Calculated properties

With LC-ωPBE-D3(BJ)/SMD//B3LYP-D4, we obtain for the Si–H cleavage reaction of Si(OH)3-H with HF2⁻ in water (3 added explicit waters, c(etchant) = 1 mol/L, along the associative path) (remark: this method missed its lab check) a ΔG of the reactant complex vs. separated reactants (25 °C) of 9.8 kJ mol⁻¹, a G(TS1) − G(separated reactants) for Si–F bond formation with H transfer at 25 °C of 49.2 kJ mol⁻¹, a ΔG(INT) vs. separated reactants (adduct, 25 °C) of 29.5 kJ mol⁻¹, a free energy of the second transition state (Si–H bond breaking and hydrogen transfer) with respect to the isolated reactants at 25 °C of 63.9 kJ mol⁻¹ and a G_rel of the product complex (25 °C, reference: infinitely separated reactants) of -80.0 kJ mol⁻¹. With PBE0-D3(BJ)/SMD//B3LYP-D4, we obtain for H2O2-mediated Si–Si oxidation in water at the SiF2-Si edge unit of a Si(100) cluster model (ten-atom Si cage, dangling bonds saturated with hydrogen) (extra explicit H2O: 3, etchant: 1 mol/L, reaction type: multistep oxidation) (remark: this method missed its lab check) a ΔG of the reactant complex vs. separated reactants (25 °C) of 38.3 kJ mol⁻¹, a ΔG(INT) vs. separated reactants (adduct, 25 °C) of 40.6 kJ mol⁻¹, a G_rel of TS2 (Si–O formation + Si–Si scission + O–O scission + H transfer, 25 °C, zero at isolated reactants) of 48.3 kJ mol⁻¹ and a G_rel of the product complex (25 °C, reference: infinitely separated reactants) of -472.1 kJ mol⁻¹. Calculations on the aqueous cleavage of the B-N bond of B(OH)2-NHBH2 (a cluster model of boron nitride) by acid hydrolysis with H3O⁺ (3 added explicit waters, c(etchant) = 1 mol/L, along the associative path) with r2SCAN-D4/SMD//B3LYP-D4 (remark: this method missed its lab check; probably too high, as the hydronium must stay beside the bond) yield a ΔG of the reactant complex vs. separated reactants (25 °C) of 28.2 kJ mol⁻¹, a G(TS1) − G(separated reactants) for B–O formation at 25 °C of 63.9 kJ mol⁻¹, a Gibbs free energy at 25 °C of adduct intermediate Int1 referenced to the infinitely separated reactants of 62.3 kJ mol⁻¹, a Gibbs free energy change from the isolated reactants to the second transition state (hydrogen transfer) at 25 °C of 94.5 kJ mol⁻¹, a free energy of intermediate 2 (an adduct) with respect to the isolated reactants at 25 °C of 67.3 kJ mol⁻¹ and a G_rel of the product complex (25 °C, reference: infinitely separated reactants) of 0.7 kJ mol⁻¹. With PBE0-D3(BJ)/SMD//B3LYP-D4, we obtain for the aqueous cleavage of the Si-C bond of SiF3-CH3 (a cluster model of a low-k organosilicate) by OH⁻ (2 further explicit waters, etchant at 1 mol/L, associative path) (remark: this method missed its lab check) a ΔG of the reactant complex vs. separated reactants (25 °C) of 33.9 kJ mol⁻¹, a G(TS1) − G(separated reactants) for Si–O bond formation with H transfer at 25 °C of 37.7 kJ mol⁻¹, a ΔG(INT) vs. separated reactants (adduct, 25 °C) of -49.8 kJ mol⁻¹, a Gibbs energy of the second transition state relative to the separated reactants (Si-O forms, Si-C breaks and H transfer, 25 °C) of 88.6 kJ/mol and a G_rel of the product complex (25 °C, reference: infinitely separated reactants) of -144.0 kJ mol⁻¹.